{"formula": "amorphous InGaZnO4 (cooled at 270 K/ps)", "case": "O atom (neighbours Zn at 1.93 Å (which has 4 O), Zn at 2.09 Å (4 O), In at 2.18 Å (4 O), In at 2.23 Å (6 O); 3.15 Å from the defect) at an O vacancy (charge 0; the missing O was bonded to 2 In and 1 Ga; nearest metals In at 1.7 Å, In at 1.8 Å, Ga at 2.4 Å, Ga at 3.5 Å and In at 3.7 Å)", "xc": "HSE06 ΔSCF on r2SCAN geometries", "remark": "not checked against measurements; a learned potential made the glass; includes a lasting rearrangement of the glass", "O 1s BE shift vs. mean O BE of the defect-free film [eV]": -0.18}